Calculated properties

Calculations on a (110) slab of In5S7 (C2/m) (7.2 Å thick layer) with PBEsol+D3(BJ) yield a conduction band minimum below the vacuum level of 4.82 eV.
Calculations on a (110) slab of YSc2In2N5 (I4/mmm) (9.3 Å thick layer) with DFT-r2SCAN yield a conduction band minimum below the vacuum level of 3.29 eV.
With r2SCAN+SOC, we obtain for the (010) surface of Ca3Zn2As4 (C2/m) (8.2 Å film) a conduction band minimum below the vacuum level of 3.56 eV.
Calculations on a (110) slab of Pb2CdSeTe2 (C2/m) (12.5 Å thick layer) with DFT-r2SCAN yield a conduction band minimum below the vacuum level of 3.74 eV.